Calculated properties

Task: estimate the HSE06 result for half-Heusler ZrNiGe (F-43m, No. 216).
Answer: formation energy from the elements -0.90 eV per atom

Q: What does SevenNet-0+D3(BJ) (machine-learned potential) give for AgZnInSe3 (Cm)?
A: The highest zone-center phonon frequency of the computed cell is 212.8 cm-1.

Q: What does HSE12 give for HfZrSe2Te2 (P-3m1) (-0.5% biaxial strain in the (0001) plane)?
A: The D(E) averaged from about 0.2 eV below to about 0.2 eV above E_F is 0.141 states/eV per atom.

Task: estimate the r2SCAN result for Ti4S5 (I4/m).
Answer: lowest q = 0 optical phonon frequency ν_opt (minus sign if imaginary) -50.09 cm-1

Task: estimate the PET-MAD-S 1.6 (machine-learned potential) result for CsRbCd₂P₂ (P4mm, No. 99).
Answer: incompressibility 24 GPa

Q: What does PBEsol give for ordered Sn₀.₃₇₅Si₀.₁₂₅Ge₀.₅ (Cm, No. 8) (+1.5% uniaxial strain parallel to [001])?
A: The lowest q = 0 optical phonon frequency ν_opt (minus sign if imaginary) is 34.65 cm-1.

Q: What does PET-OMat-S (machine-learned potential) give for ordered In₀.₇₅Ga₀.₂₅P (P3m1, No. 156)?
A: The mean atomic volume is 25.1 Å³ per atom.

Task: estimate the GFN1-xTB (tight binding) result for Pb₆SSe₅ (C2/m, No. 12) (-1% (100) biaxial strain).
Answer: lowest q = 0 optical phonon frequency ν_opt (minus sign if imaginary) -69.19 cm-1

Task: estimate the HSE06 result for LiZrSe₂ (P-3m1, No. 164).
Answer: D(E) averaged from about 0.4 eV below to about 0.4 eV above E_F 0.337 states/eV per atom

Q: What does r²SCAN+SOC give for B2 CoGa (Pm-3m)?
A: The D(E) averaged from about 0.2 eV below to about 0.2 eV above E_F is 0.625 states/eV per atom, the mean carrier speed at the Fermi energy is 2.634 10⁵ m/s, the direction-averaged Drude plasma frequency is 4.072 eV and the (ρλ)_avg over directions is 15.71 10⁻¹⁶ Ω m².

Task: estimate the r2SCAN result for Na2SiTeO6 (R3).
Answer: average electron effective mass 0.54 m_0

Task: estimate the LMBJ result for cadmium germanium nitride (I-42d, No. 122) (under biaxial strain of +1.6% in the (001) plane, other dimensions fixed).
Answer: calculated E_g^dir 1.843 eV

Task: estimate the HSE06 result for Li₄SrSb₂ (R-3m, No. 166).
Answer: calculated E_g^dir 2.064 eV

Task: estimate the PET-OMAD-S (machine-learned potential) result for BaPbW₂O₈ (I-4m2, No. 119).
Answer: incompressibility 59 GPa

Q: What does M06-SX give for Zn₂OCl₂ (P-3m1, No. 164)?
A: The calculated E_gap is 3.57 eV.

Task: estimate the PBEsol result for La₄CuAl (P4/mmm, No. 123).
Answer: mean atomic volume 27.1 Å³ per atom

Q: What does r²SCAN+D4 give for r-boron monosulfide (R-3m, No. 166)?
A: The mean atomic volume is 13.6 Å³ per atom.

Q: What does EAM (force field) give for MgAgAl₄ (C2/m, No. 12) (remark: without LO-TO splitting)?
A: The highest-frequency Γ mode without LO–TO splitting is 324 cm-1.

Task: estimate the r2SCAN result for Zr₃GeO₈ (I-42m, No. 121).
Answer: total (electronic + ionic) dielectric constant 23.1

Task: estimate the MACE-MPA-0 (machine-learned potential) result for Ca₂NiCu (Amm2, No. 38).
Answer: mean atomic volume 23.1 Å³ per atom

Q: What does r²SCAN+SOC give for Au₃Ag₂In (P-6m2, No. 187)?
A: The D(E) averaged from about 0.2 eV below to about 0.2 eV above E_F is 0.272 states/eV per atom.

Task: estimate the r²SCAN+rVV10 result for Sn₂TeMoS₈ (P3m1, No. 156).
Answer: formation energy from the elements -0.26 eV per atom

Q: What does GFN1-xTB (tight binding) give for InGa₂P₃ (Cmc2₁, No. 36) (under biaxial strain of +2.4% in the (100) plane, other dimensions fixed)?
A: The strain energy E_s is 13.69 meV per atom and the mean in-plane stress σ_∥ (positive = tensile) is 3.712 GPa.

Q: What does HLE16 give for ordered Hg₀.₂₅Zn₀.₇₅S (R3m, No. 160)?
A: The calculated E_g^dir is 2.069 eV.